compound & space group & case & method & remark & formation energy [eV] \\
\hline
Cs2AgAs & Cmcm & neutral Cs vacancy, 32-atom cell, from the pure elements & DFT-HSE06 & doubtful: it includes the strain energy of another functional's geometry & 1.3 \\
InGa6As7 & R3m & neutral As vacancy (site 6 of 7), 42-atom cell, from the pure elements & DFT-PBEsol & doubtful: it relaxed to a cell whose proportions differ from the given one's by over 8% & 2.9 \\
CaLa₂CSn & P4/mmm, no. 123 & neutral tin vacancy defect, 30-atom cell, from the pure elements & r2SCAN+SOC & - & 3.7 \\
Mg₄Rh₂Ag₃ & P3̄m1, no. 164 & neutral magnesium-on-rhodium antisite defect, 36-atom cell, from the pure elements & DFT-HSE06 & doubtful: it includes the strain energy of another functional's geometry & 1.5 \\